Calculated properties

According to HISS, the (100) surface plane of Bi1 La1 Y1 (P4/nmm, tetragonal) (9.2 Å thick film) has a DOS near E$_{F}$ (about ±0.2 eV) of 0.858 states/eV per atom.
According to DFT-PBEsol, a (101) film of CoAu5 (about 11 Å thick ({331} on the underlying cubic axes), with Ag for the outermost Au) has a DOS near E$_{F}$ (about ±0.2 eV) of 0.689 states/eV per atom, a DOS spin polarization near E$_{F}$ of -50.61 % and a largest atomic spin magnetic moment of 1.859 μB.
At the TASK level, Cu1 Pt4 Sn1 (C2/m, monoclinic) shows a DOS near E$_{F}$ (about ±0.2 eV) of 0.427 states/eV per atom.
According to DFT-PBEsol, the (11$\bar{2}$0) surface plane of Al2 Ir1 La1 (R3m, rhombohedral) (10.9 Å thick film) has a DOS near E$_{F}$ (about ±0.2 eV) of 0.573 states/eV per atom.